Within HSE06, intermetallic AgIn6Bi (P4/mmm) is found to have a volume per atom of 26 A^3/atom.
Within r2SCAN+rVV10, a two-dimensional structure of Mo2S2SeTe (remark: doubtful) is found to have an electron affinity (EA) of 3.7 eV.
A neutral W-site vacancy (V_W) (next to 2 Ge and 8 Si) in MoW3GeSi7 (Imm2) (36-atom host supercell) was studied in r2SCAN, where its avg. 1NN radial relaxation around the defect (+ outward, − inward) equals -0.053 Å and its largest displacement magnitude among host-lattice atoms equals 0.165 Å.
the sodium manganese oxide NaMn3O6 (C2/m) was studied in MACE-MPA-0 (machine-learned potential), where its polycrystalline shear modulus in the Voigt-Reuss-Hill approximation equals 32.82 GPa, its Young's modulus (Voigt–Reuss–Hill average) equals 85.95 GPa, its polycrystalline Poisson's ratio ν (Hill average) equals 0.309, its polycrystalline longitudinal elastic wave velocity vl equals 5.739 km s⁻¹, its polycrystalline transverse sound velocity equals 3.014 km s⁻¹ and its elastic Debye temperature θD equals 426.3 K.
an intermetallic CrRh2(0001) slab (P63/mmc) (6.4 Å thick film) was studied in LDA (remark: doubtful), where its work function equals 5.1 eV.
Within MACE-MPA-0 (machine-learned potential), a neutral As-on-Rh antisite (As_Rh) (12-fold site) in Rh6SrGeAs3 (P-6m2) (33-atom simulation cell, with respect to the elemental phases) is found to have a formation energy of 1.9 eV.
the barium gold gallium germanide Ba2AuGa3Ge4 (P-4m2) was studied in r2SCAN, where its a equals 4.724 Å and its unit-cell parameter c equals 10.24 Å.
The (010) surface of SrSbO2Cl (P21/m) (6.2 Å film) was studied in HSE06, where its electron affinity (EA) equals 1.5 eV.
A neutral Li-site vacancy (V_Li) (site 1 of 2) in lithium yttrium scandium selenide Li2YScSe4 (P2/m) (32-atom simulation cell, with respect to the elemental phases) was studied in r2SCAN, where its formation energy equals 3.1 eV.
A two-dimensional structure of As4S3Te3 (Cm) (1-layer slab) was studied in rev-vdW-DF2 (remark: doubtful), where its electron affinity (EA) equals 5.2 eV.
A neutral Te-on-Pb antisite (Te_Pb) (site 1 of 5) in CdPb5Se3Te3 (Pmm2) (24-atom simulation cell, with respect to the elemental phases) was studied in HSE06 (remark: doubtful: it includes the strain energy of another functional's geometry), where its formation energy equals 2.4 eV.
A neutral O-site vacancy (V_O) (site 4 of 6) in a sheet of HBiSe2O6 (30-atom host supercell) was studied in PBEsol (remark: doubtful), where its electron affinity (EA) equals 2.9 eV.
Within MS-B86bl, Ni2YSiP (I4mm) (remark: doubtful: it includes the strain energy of another functional's geometry) is found to have a ΔEf of -1.0 eV per atom.
An Au dopant on a Cd site (Au_Cd) in CdGe2O5 (P-1) (1/4 substitution) was studied in r2SCAN, where its total spin magnetic moment of the cell equals 1 μB and its largest local magnetic moment (spin contribution) equals 0.533 μB.
Within r2SCAN, a neutral Ni-site vacancy (V_Ni) (next to 6 Al and 6 Ni) in intermetallic Ni2CuAl4 (R3m) (28-atom host supercell) is found to have a density of electronic states g(E) within roughly 0.4 eV on either side of the Fermi level of 0.459 states/eV per atom.
The (001) surface of Li2O (Pnma) (5.8 Å film) was studied in PBEsol, where its surface energy γ equals 0.6 J m-2.
Within PET-OMAD-S (machine-learned potential), a Br dopant on a Se site (Br_Se) in In2CuS2Se2 (C2) (1/10 substitution) is found to have a ΔE_sub of -0.9 eV.
the tin oxide Sn2O3 (R-3) was studied in rev-vdW-DF2, where its volume per atom equals 17 A^3/atom.
Sb substituting for Cd in Mg2CdZnS4 (I-42m) (1 in 5) was studied in HSE06, where its calculated largest spacing between adjacent energy levels near the Fermi level equals 1.185 eV, its calculated energy gap between occupied and unoccupied states equals 1.144 eV, its total spin magnetic moment of the cell equals 1 μB and its largest local magnetic moment (spin contribution) equals 0.321 μB.
Within PBEsol, the (010) surface of Fe2Pt3Al (Cmmm) (11.7 Å film) is found to have a surface energy γ of 2.1 J m-2.
Within r2SCAN, an intermetallic Fe5Pd7(100) slab (C2/m) (6.6 Å thick film) is found to have a magnetic moment per atom of 1.5 μ_B/atom.
A Lu dopant on a Mo site (Lu_Mo) in tetragonal MoBaO4 (1/4 substitution) was studied in TM, where its total spin magnetic moment of the cell equals 3 μB and its largest local magnetic moment (spin contribution) equals 0.438 μB.
Within WC, intermetallic Ca4ZnAl (P4/mmm) is found to have a calculated band gap of 0.0 eV.
Within HSE06, Ni2Hf2SiGe3 (Pm) is found to have a volume per atom of 15 A^3/atom.
A neutral Ir-on-W antisite (Ir_W) in intermetallic WIr7 (Fm-3m) (in the tungsten-rich limit, using a cell of 32 atoms) was studied in LAK (remark: doubtful: it includes the strain energy of another functional's geometry), where its formation energy equals 1.4 eV.
Within PET-OMat-S (machine-learned potential), a Bi dopant on a Te site (Bi_Te) in Hg4S2SeTe (I-42m) (1/4 substitution) is found to have a ΔE_sub of 1.1 eV.
V16ON (Cmmm) was studied in r2SCAN+D3(BJ), where its ΔEf equals -0.5 eV per atom.
Within MACE-MPA-0 (machine-learned potential), a neutral native O interstitial (O_i) in Zr8NO3 (C2/m) (36-atom simulation cell, with respect to the elemental phases) is found to have a formation energy of -4.8 eV.
Within PBEsol, an In dopant on a Pb site (In_Pb) in lead sulfide PbS (P63/mmc) (1/18 substitution) is found to have a ΔE_sub of 0.4 eV.
A sheet of Te2As2S (P-1) (2 layers) was studied in r2SCAN+D3(BJ), where its cleavage energy Ecl equals 0.3 J m-2.
Within HSE06, an intermetallic VPd(110) slab (P4/mmm) (9.4 Å thick film) is found to have a calculated band gap of 0.0 eV.
Within PBEsol, a Se dopant on a Br site (Se_Br) (site 2 of 5) in cesium hafnium bromide CsHf2Br9 (P2/c) (1/36 substitution) is found to have a ΔE_sub of 2.5 eV.